According to HSE06, Si on Hf's site next to Sn on Hf's site in monoclinic HfO2 (P21/c) (charge -1, spin 1/2, about C1 symmetry, nucleus: O with 3 Hf at 2.16 to 2.21 Å, 1 Sn at 2.28 Å and 1 O at 2.48 Å, 2.28 Å from the atom with the most spin) (remark: this charge is never the stable one) has a ¹⁷O A-tensor eigenvalue of smallest magnitude of -103 MHz, a principal component of A(¹⁷O) with the second-largest magnitude of -104 MHz, a ¹⁷O A-tensor eigenvalue of largest magnitude of -156 MHz and a core spin-polarisation contribution to A_iso(¹⁷O) of 13.0 MHz.
At the HSE06 level, the Zn–N complex (ZnAl–NO) in α-Al2O3 (charge 0, spin 1, about C1 symmetry, nucleus: O with 4 Al at 1.85 to 2.03 Å, 2.7 Å from the atom with the most spin) shows a ¹⁷O A-tensor eigenvalue of smallest magnitude of -1.79 MHz, a principal component of A(¹⁷O) with the second-largest magnitude of -1.84 MHz, a ¹⁷O A-tensor eigenvalue of largest magnitude of -13.2 MHz and a core spin-polarisation contribution to A_iso(¹⁷O) of 2.82 MHz.
According to HSE06, Sc on Zr's site in monoclinic ZrO2 (P21/c) (charge 0, spin 1/2, about C1 symmetry, nucleus: O with 2 Zr at 2.17 to 2.26 Å and 1 Sc at 2.20 Å, with the most spin) (remark: a lower, rearranged state exists) has a ¹⁷O A-tensor eigenvalue of smallest magnitude of 79.6 MHz, a principal component of A(¹⁷O) with the second-largest magnitude of 80.2 MHz, a ¹⁷O A-tensor eigenvalue of largest magnitude of -291 MHz and a core spin-polarisation contribution to A_iso(¹⁷O) of 105 MHz.
At the HSE06 level, Co on Mg's site in MgO (Fm-3m) (charge +2, spin 1/2, about D3d symmetry, nucleus: O with 1 Co at 1.92 Å and 5 Mg at 2.13 to 2.36 Å, 1.92 Å from the atom with the most spin, mean of 6 alike) shows a ¹⁷O A-tensor eigenvalue of smallest magnitude of -5.69 MHz, a principal component of A(¹⁷O) with the second-largest magnitude of 15.7 MHz, a ¹⁷O A-tensor eigenvalue of largest magnitude of -17.1 MHz and a core spin-polarisation contribution to A_iso(¹⁷O) of -4.29 MHz.